Simulation summary

Formula & Symmetry & Functional & Result \\
\hline
monoclinic Cs$_2$IrH$_4$F$_{10}$ & No. 14 & r²SCAN & other spins edge below the valence band top 0.26 eV; other spins edge above the conduction band bottom 2.43 eV \\
orthorhombic Sc$_2$MgNi$_2$ & No. 71 & r²SCAN & wavelength (dip in reflectance) 480 nm; reflectance (dip in reflectance) 48 % \\
cubic Cu$_6$AmO$_8$Cl & No. 225 & HSE & calculated least direct gap 0.42 eV \\
tetragonal NiRh$_5$Zn$_2$B$_2$ & No. 127 & r²SCAN & mean Bader charge (Ni) 0.14 e; mean Bader charge (Rh) -0.34 e; mean Bader charge (Zn) 0.65 e; mean Bader charge (B) 0.12 e \\
BaCa2Ga & P4/mmm & r²SCAN & plasma frequency 3.34 eV; rms Fermi velocity 4.87 ×10⁵ m/s; resistivity times mean free path 24.3 ×10⁻¹⁶ Ω m²; lowest plasma frequency 0.77 eV; highest plasma frequency 4.06 eV; resistivity times mean free path along best axis 16.7 ×10⁻¹⁶ Ω m² \\
hexagonal EuLuSi$_4$N$_7$ & No. 186 & r²SCAN & mean Bader basin volume (Eu) 18.5 Å³; mean Bader basin volume (Lu) 11.5 Å³; mean Bader basin volume (Si) 3.3 Å³; mean Bader basin volume (N) 15.2 Å³ \\
orthorhombic RbCoPu$_2$S$_4$ & No. 63 & r²SCAN & magnetic moment 0.00 μB per atom \\
Zr6InBi & Amm2 & r²SCAN & interband ε2 (0.5 eV) 74; interband ε2 (0.75 eV) 55; interband ε2 (1 eV) 38; interband ε2 (1.25 eV) 27; interband ε2 (1.5 eV) 24; interband ε2 (2 eV) 22 \\